ωB97M-V/SMD//B3LYP-D4 run on NH2O⁻ attack on SiH3-H in water leading to Si–H cleavage, 3 added explicit waters, c(etchant) = 1 mol/L, along the associative path (remark: this method missed its lab check) finished: Gibbs free energy of activation ΔG‡ at 25 °C for the greatest climb from the reactants or any previously reached minimum = 68.2 kJ/mol, log10 of the per-bond transition state theory rate in s⁻¹ at 25 °C in 1 M etchant = 0.9, log_10 of the per-bond second-order Eyring rate constant (M⁻¹ s⁻¹) at 25 °C in the dilute limit = 0.9
PBE0-D3(BJ)/SMD//B3LYP-D4 run on the aqueous cleavage of the Ge-Ge bond of GeH(GeH3)2-GeH3 (a cluster model of germanium) by HF with H3O⁺, 3 further explicit waters, etchant at 1 mol/L, its parts already together, an alternative to the lowest path found, direct path with no adduct (remark: this method missed its lab check; a structure keeps a stray imaginary mode; ωB97M-V's barriers for Ge and SiGe are far above those from measured etch rates) finished: Gibbs free energy of activation ΔG‡ at 25 °C for the greatest climb from the reactants or any previously reached minimum = 186.3 kJ/mol
ωB97M-V/SMD//B3LYP-D4 run on breaking of the silicon-silicon bond in SiH2(SiH3)-SiH3 (a molecular model of silicon) by the OH⁻ ion in water, 4 added explicit waters, c(etchant) = 1 mol/L, along the associative path (remark: this method missed its lab check) finished: Gibbs free energy of activation ΔG‡ at 25 °C for the greatest climb from the reactants or any previously reached minimum = 48.1 kJ/mol, log10 of the per-bond transition state theory rate in s⁻¹ at 25 °C in 1 M etchant = 4.4, log_10 of the per-bond second-order Eyring rate constant (M⁻¹ s⁻¹) at 25 °C in the dilute limit = 4.4
r²SCAN-D4/SMD//B3LYP-D4 run on aqueous oxidation of the Si-Si bond of SiH2-SiH2 in the ring SiH2(SiH2)3 (a cluster model of amorphous silicon) by HO2⁻, explicit solvation by 3 extra H2O, etchant conc. 1 M, nonconcerted oxidation, alternate mechanism to the lowest found (remark: this method missed its lab check) finished: Gibbs free energy of activation ΔG‡ at 25 °C for the greatest climb from the reactants or any previously reached minimum = 31.5 kJ/mol